Formula, Space group, Case, Theory, Remark, Result
GaPd2SiSr, "P4/nmm, no. 129", "(100) face, 8.6 Å thick", HSE03, doubtful, "near-Fermi-level density of states (DOS, window half-width ≈ 0.2 eV) 0.530 states/eV per atom"
HfAu5, C2/m, "(100) surface, 13.2 Å film", r2SCAN meta-GGA, -, "near-Fermi-level density of states (DOS, window half-width ≈ 0.2 eV) 0.418 states/eV per atom"
CoMo2NiSi2, "R3m, no. 160", -, r2SCAN meta-GGA, -, "near-Fermi-level density of states (DOS, window half-width ≈ 0.2 eV) 0.937 states/eV per atom"
Pt3Sn4, C2/m, "(001) surface, 16.2 Å film", HSE12s, -, "near-Fermi-level density of states (DOS, window half-width ≈ 0.2 eV) 0.364 states/eV per atom"
Al2Au2Zr, "P4/nmm, no. 129", "(100) face, 4.1 Å thick", r2SCAN meta-GGA, -, "near-Fermi-level density of states (DOS, window half-width ≈ 0.2 eV) 0.704 states/eV per atom"
BiPt2Sn, "P-6m2, no. 187", "(11-20) face, 10.6 Å thick", r²SCAN-L, doubtful, "near-Fermi-level density of states (DOS, window half-width ≈ 0.2 eV) 0.456 states/eV per atom"
RuPtNi3Al5, P4mm, "(110) surface, 6.3 Å film", HSE06 hybrid DFT, -, "near-Fermi-level density of states (DOS, window half-width ≈ 0.2 eV) 0.379 states/eV per atom"
CeP2Ru2, "I4/mmm, no. 139", "(100) face, 8.0 Å thick", r2SCAN meta-GGA, -, "near-Fermi-level density of states (DOS, window half-width ≈ 0.2 eV) 0.956 states/eV per atom"
Zr2InN, Cmcm, -, r²SCAN+SOC, -, "near-Fermi-level density of states (DOS, window half-width ≈ 0.2 eV) 0.536 states/eV per atom"
IrSiTa, "Pnma, no. 62", "(110) face, 9.7 Å thick", HSE06 hybrid DFT, -, "near-Fermi-level density of states (DOS, window half-width ≈ 0.2 eV) 0.377 states/eV per atom"
Ga3RhY2, "P6_3/mmc, no. 194", "(10-10) face, 4.7 Å thick", GGA-PBEsol, -, "near-Fermi-level density of states (DOS, window half-width ≈ 0.2 eV) 0.975 states/eV per atom"
Au4BaSr, -, "(100)-oriented film, ~7 Å thick ({11-20} of the parent hexagonal lattice), outermost Au replaced by Ag", r2SCAN meta-GGA, -, "near-Fermi-level density of states (DOS, window half-width ≈ 0.2 eV) 0.311 states/eV per atom"
Cu2GaPdSc4, "R-3m, no. 166", -, GGA-PBEsol, -, "near-Fermi-level density of states (DOS, window half-width ≈ 0.2 eV) 0.756 states/eV per atom; Hill-averaged shear modulus G_H 42.58 GPa; VRH Young's modulus 112.1 GPa; c11 165.8 GPa; c12 76.85 GPa; c13 61.62 GPa"
USb, Fm-3m, "(001) surface, 18.3 Å film", PBEsol+SOC, -, "near-Fermi-level density of states (DOS, window half-width ≈ 0.2 eV) 3.039 states/eV per atom; maximum spin magnetic moment on a single atom 2.128 Bohr magnetons; max. abs. orbital moment on a single atom 2.914 Bohr magnetons"
Hf2SeTe3, "Pm, no. 6", "2D slab, 3 ML", DFT-LDA, -, "near-Fermi-level density of states (DOS, window half-width ≈ 0.2 eV) 0.197 states/eV per atom"
InPd2Th2, "P4/mbm, no. 127", "(100) face, 3.9 Å thick", r2SCAN meta-GGA, -, "near-Fermi-level density of states (DOS, window half-width ≈ 0.2 eV) 1.161 states/eV per atom"